Formula; Space group; Case; Theory; Remark; Result
orthorhombic intermetallic MoRh2(001) surface; Pnma; slab thickness = 4.1 Å; r2SCAN; -; γ_surf 2.84 J/m^2
Sr4Hf4O11; Pmm2; -; HSE06; doubtful: it includes the strain energy of another functional's geometry; formation energy per atom -3.28 eV atom⁻¹
RhGaSe3; P21/m; -; r2SCAN+D3(BJ); -; formation energy per atom -0.54 eV atom⁻¹
trigonal intermetallic Rh2In3(0001) surface; P-3m1; slab thickness = 21.9 Å; LDA; doubtful: it includes the strain energy of another functional's geometry; γ_surf 1.12 J/m^2